Computed values

optB88-vdW//rev-vdW-DF2 predicts that B20 CoSi [#198] has a formation energy per atom of -0.48 eV atom⁻¹. As measured, it has a formation enthalpy of -100 kJ/mol (298 K).